First-principles data

| compound | space group | case | theory | remark | surface energy [J/m²] | observed |
|---|---|---|---|---|---|---|
| (110)-oriented Pb7S5Se2 surface | P-1 | 8.2 Å slab | HISS | doubtful: it includes the strain energy of another functional's geometry | 0.33 | - |
| (100)-oriented CsCNSe surface | Pnma | 8.1 Å slab | SCAN+rVV10 | doubtful: it includes the strain energy of another functional's geometry | 0.19 | - |
| (100)-oriented PdBaSi3 surface | I4mm | 6.6 Å slab | DFT (PBEsol) | - | 0.95 | - |
| (11-20)-oriented K6AsBi surface | P-6m2 | 5.9 Å slab | DFT (PBEsol) | - | 0.17 | - |
| (001)-oriented gallium antimonide surface | P42/mnm | 4.3 Å slab | vdW-DF2 | doubtful: it includes the strain energy of another functional's geometry | 0.32 | - |
| (010)-oriented Au3Y2La3 surface | Immm | 8.0 Å slab | hybrid DFT (HSE06) | doubtful: it includes the strain energy of another functional's geometry | 0.82 | - |
| (11-20)-oriented Al4CuNi2 surface | R-3m | 10.1 Å slab | DFT (PBEsol) | - | 1.61 | - |
| KAuTe2 | P4/mbm | (100) surface, 8.0 Å film | SCAN+rVV10 | doubtful: it includes the strain energy of another functional's geometry | 0.23 | - |
| (11-20)-oriented SrHOI surface | P63mc | 8.4 Å slab | MACE-MPA-0 (machine-learned potential) | - | 0.30 | - |
| (111)-oriented niobium surface | Fd-3m | 15.4 Å slab | DFT (PBEsol) | - | 2.63 | Nb (Im-3m): mean surface energy 2.21 J/m² (at melting point, in vacuum, zero creep) |
| HfTiMnRh | P4mm | (110) surface, 6.5 Å film | DFT (PBEsol) | - | 2.47 | - |
| (001)-oriented MoHfGe surface | Pnma | 16.5 Å slab | BEEF-vdW | doubtful: it includes the strain energy of another functional's geometry | 2.19 | - |
| (100)-oriented MgCs2I4 surface | I4/mmm | 14.5 Å slab | MS2 | doubtful: it includes the strain energy of another functional's geometry | 0.12 | - |
| (110)-oriented ZrScN2 surface | P4/mmm | 4.5 Å slab | hybrid DFT (HSE06) | doubtful: it includes the strain energy of another functional's geometry | 1.56 | - |
| PdAu2Al6 | Immm | (001) surface, 6.3 Å film | HSEsol+SOC | doubtful: it includes the strain energy of another functional's geometry | 1.41 | - |
| (110)-oriented NiPt2CoFe4 surface | P4mm | 5.7 Å slab | DFT (r2SCAN) | - | 2.30 | - |
| (001)-oriented NiRh4 surface | Immm | 19.7 Å slab | DFT (LDA) | doubtful: it includes the strain energy of another functional's geometry | 3.02 | - |
| (001)-oriented Ru2W surface | I41/amd | 17.6 Å slab | hybrid DFT (HSE06) | doubtful: it includes the strain energy of another functional's geometry | 3.58 | - |
| (100)-oriented Sc5AsSe4 surface | Immm | 7.6 Å slab | DFT (PBEsol) | - | 1.06 | - |
| (010)-oriented tungsten diarsenide surface | C2/m | 9.9 Å slab | DFT (r2SCAN) | - | 1.40 | - |
| NiAu3 | P4/mmm | (110) surface, 4.1 Å film | DFT (r2SCAN) | doubtful | 1.23 | - |
| (100)-oriented CdAg2SiS4 surface | I-42m | 5.5 Å slab | PET-MAD-S 1.6 (machine-learned potential) | - | 0.55 | - |
| (010)-oriented VNb5 surface | C2/m | 6.8 Å slab | hybrid DFT (HSE06) | doubtful: it includes the strain energy of another functional's geometry | 2.16 | - |
| (11-20)-oriented ZnLaSi surface | P63/mmc | 6.3 Å slab | SevenNet-l3i5 (machine-learned potential) | - | 1.08 | - |